First-principles data

trigonal Co2Pd3Ni (11-20) (space group #156), 5.3 Å thin film by HSE06 hybrid DFT => calculated band-gap energy 0.0 eV